Computed values

Formula, Symmetry, Case, Functional, Remark, Result
hexagonal NbWS₄, No. 187, "tantalum replacing niobium (TaNb), 25% Ta doping", GFN1-xTB (tight binding), -, density of states N(E) averaged over approximately E_F ± 0.4 eV 0.462 states/eV per atom
rhombohedral Zr₃MoC₄, No. 166, "neutral molybdenum on the zirconium site (MoZr) (site 1 of 2), 32-site supercell", DFT-PBEsol, -, density of states N(E) averaged over approximately E_F ± 0.4 eV 0.291 states/eV per atom
tetragonal Pt₆ZnSn, No. 123, -, WC, -, density of states N(E) averaged over approximately E_F ± 0.4 eV 0.643 states/eV per atom
rhombohedral Hf₂Zr₂CN₃, No. 160, -, r2SCAN+rVV10, -, density of states N(E) averaged over approximately E_F ± 0.4 eV 0.275 states/eV per atom
WReO6, P4/mmm, "Nb substituting for W, 1 in 4", DFT-PBE, -, density of states N(E) averaged over approximately E_F ± 0.4 eV 0.144 states/eV per atom
orthorhombic Nb₂CN, No. 74, "neutral carbon vacancy (VC) (site 2 of 2), 32-site supercell", DFT-r2SCAN, -, density of states N(E) averaged over approximately E_F ± 0.4 eV 0.339 states/eV per atom
trigonal Zr₂TiN₃, No. 164, -, TPSS, -, density of states N(E) averaged over approximately E_F ± 0.4 eV 0.345 states/eV per atom
HfTa2NbC4, I4/mmm, "neutral Nb-on-Ta antisite, 32-atom cell", DFT-PBEsol, -, density of states N(E) averaged over approximately E_F ± 0.4 eV 0.293 states/eV per atom
Hf2Te3Se, P3m1, -, PBE+D3(BJ), -, density of states N(E) averaged over approximately E_F ± 0.4 eV 0.263 states/eV per atom
TaMoS₄, -, two-dimensional crystal, DFT-r2SCAN, -, density of states N(E) averaged over approximately E_F ± 0.4 eV 0.386 states/eV per atom; max. Γ phonon freq. (computed cell) 406.8 cm^-1
Zr3NbC4, R-3m, "neutral C vacancy (next to 6 Zr), 32-atom cell", DFT-PBE, -, density of states N(E) averaged over approximately E_F ± 0.4 eV 0.270 states/eV per atom
LaFe2Ir2As12, C2/m, -, DFT-PBEsol, -, density of states N(E) averaged over approximately E_F ± 0.4 eV 0.292 states/eV per atom
Ni3Al5, C2/m, -, DFT-PBEsol, -, density of states N(E) averaged over approximately E_F ± 0.4 eV 0.408 states/eV per atom
ordered Sn₀.₅Ge₀.₅BiSbSe₄, -, two-dimensional crystal, DFT (LDA), -, density of states N(E) averaged over approximately E_F ± 0.4 eV 0.138 states/eV per atom; alloy formation energy referenced to the corresponding SnGeBi₄Se₈ and SnGeSb₄Se₈ sheets 1.308 meV/atom
monoclinic ordered PtGe₀.₁₂₅Si₀.₈₇₅, No. 6, "arsenic replacing silicon (AsSi) (site 2 of 7), 14.3% As doping", DFT-r2SCAN, -, density of states N(E) averaged over approximately E_F ± 0.4 eV 0.262 states/eV per atom
monoclinic ordered TiSi₀.₅Ge₀.₅, No. 11, -, DFT-PBEsol, -, density of states N(E) averaged over approximately E_F ± 0.4 eV 0.452 states/eV per atom
W, Im-3m, -, DFT-PBEsol, -, density of states N(E) averaged over approximately E_F ± 0.4 eV 0.487 states/eV per atom
hexagonal Sc₆CdIn, No. 187, "mercury replacing indium (HgIn), on 1 of 6 sublattice sites", DFT-PBEsol, doubtful, density of states N(E) averaged over approximately E_F ± 0.4 eV 1.350 states/eV per atom
ullmannite-type PdSbS, P213, -, DFT-PBE, -, density of states N(E) averaged over approximately E_F ± 0.4 eV 0.401 states/eV per atom
monoclinic NiAuIn₂, No. 12, -, DFT-PBEsol, -, density of states N(E) averaged over approximately E_F ± 0.4 eV 0.412 states/eV per atom; VRH shear modulus G 38.38 GPa; VRH Young's modulus 102.8 GPa; Hill-averaged Poisson ratio 0.340
trigonal NbSi₂ (niobium disilicide), No. 153, "neutral interstitial hydrogen atom (Hᵢ), 27-site supercell", DFT-r2SCAN, "doubtful: the average over energy may be far from the value at the Fermi level itself, and can even change the other way", density of states N(E) averaged over approximately E_F ± 0.4 eV 0.290 states/eV per atom
cubic Nb₄CN₃, No. 221, -, DFT-PBEsol, -, density of states N(E) averaged over approximately E_F ± 0.4 eV 0.473 states/eV per atom
BaGe5, Imma, -, rev-vdW-DF2, -, density of states N(E) averaged over approximately E_F ± 0.4 eV 0.302 states/eV per atom
monoclinic Ti₅NbN₆, No. 12, -, r2SCAN+SOC, -, density of states N(E) averaged over approximately E_F ± 0.4 eV 0.406 states/eV per atom
hexagonal HfSeTe, No. 187, with -0.5% equibiaxial strain applied parallel to (0001), rev-vdW-DF2, -, density of states N(E) averaged over approximately E_F ± 0.4 eV 0.454 states/eV per atom
trigonal Si₂CGe, No. 156, "nitrogen replacing carbon (NC) (site 2 of 2), on 1 of 8 sublattice sites", GFN1-xTB (tight binding), -, density of states N(E) averaged over approximately E_F ± 0.4 eV 0.124 states/eV per atom
rutile-type iridium oxide, -, "nitrogen replacing oxygen (NO), on 1 of 16 sublattice sites", rev-vdW-DF2, -, density of states N(E) averaged over approximately E_F ± 0.4 eV 0.445 states/eV per atom
L10 MnPd, P4/mmm, "neutral Mn vacancy, 32-atom cell", DFT-PBE, -, density of states N(E) averaged over approximately E_F ± 0.4 eV 0.493 states/eV per atom; spin polarization P close to the Fermi level -0.68 %; M_tot per cell 4.514 Bohr magnetons; max. atomic spin moment m_s 3.899 Bohr magnetons
tetragonal Co₂Cu, No. 139, "neutral copper vacancy (VCu), 27-site supercell", DFT-r2SCAN, -, density of states N(E) averaged over approximately E_F ± 0.4 eV 0.768 states/eV per atom; spin polarization P close to the Fermi level -63.78 %; M_tot per cell 32.43 Bohr magnetons; max. atomic spin moment m_s 1.932 Bohr magnetons
BaTi2As2O, P4/mmm, -, DFT-PBEsol, -, density of states N(E) averaged over approximately E_F ± 0.4 eV 0.601 states/eV per atom
triclinic W₂CrN₃, No. 1, -, DFT-PBEsol, -, density of states N(E) averaged over approximately E_F ± 0.4 eV 0.518 states/eV per atom; spin polarization P close to the Fermi level 28.44 %; max. atomic spin moment m_s 1.951 Bohr magnetons
monoclinic Hf₆C₅, No. 12, "neutral hafnium vacancy (VHf) (site 2 of 2), 33-site supercell", DFT-r2SCAN, -, density of states N(E) averaged over approximately E_F ± 0.4 eV 0.254 states/eV per atom